Calculated properties

With r2SCAN+rVV10, we obtain for Gd3InO6 in Ia-3, No. 206 a ρ_calc of 7.57 g/cm³, a formation energy with respect to competing phases of 44 meV per atom and an atomisation energy per atom of 6.53 eV/atom. With hybrid DFT (HSE06), we obtain for weberite-type La3TaO7 in Cmcm a theoretical bandgap energy of 5.0 eV. When it is measured, the band gap is 4.6 eV (orthorhombic weberite). Calculations on the (112) surface of MgFeGaO4 in P4122 with DFT (r2SCAN) yield a surface energy per unit area of 1.6 J m⁻². Calculations on TlBiO3 in R3c, No. 161 with r2SCAN, at 0 K, by one route yield a Psp of 38.0 μC/cm². With r2SCAN+rVV10, from the Fermi surface, we obtain for Na12LiTl6 in R-3, No. 148 a mean plasma energy ħω_p of 2.28 eV. Calculations on Mg2HgZnSe4 in I-42m, No. 121 with hybrid DFT (HSE06) yield a theoretical Eg (direct) of 2.09 eV, a theoretical band gap in the presence of spin-orbit coupling of 1.96 eV, a ρ_calc of 5.00 g/cm³ and a formation energy with respect to competing phases of 11 meV per atom. Calculations on Ag2MgSiSeS3 in Cm, No. 8 with DFT (r2SCAN) yield a lattice thermal conductivity along the a axis at room temperature from the Boltzmann transport equation with r2SCAN of 0.83 W/m-K, a b-axis lattice thermal conductivity at room temperature from the Boltzmann transport equation with r2SCAN of 1.14 W/m-K, a c-axis lattice thermal conductivity at room temperature from the Boltzmann transport equation with r2SCAN of 0.75 W/m-K, a thermal-conductivity-weighted median phonon mean free path at room temperature from r2SCAN BTE calculations of 3.9 nm, a directionally averaged lattice thermal conductivity κl at room temperature for a monoisotopic composition (Peierls–Boltzmann equation, r2SCAN) of 0.89 W/m-K and a four-phonon scattering fraction for heat-carrying modes at room temperature from the Boltzmann transport equation with r2SCAN of 24.1 %. With r2SCAN, for the best-conducting or the mean polarisation, we obtain for Li2Sr2Ge3 in Cmcm, No. 63 (remark: above a zero of ε1 at 1.23 eV that is too damped to count) a lowest plasmon resonance energy (max-conductivity or avg. polarization) of 12.93 eV.